Zr$_2$Nb$_3$N$_5$ [R$\bar{3}$m, rhombohedral], pressurized to 3 GPa
functional: DFT (PBE)
remark: doubtful
DOS near E$_F$ (about ±0.2 eV): 0.461 states/eV per atom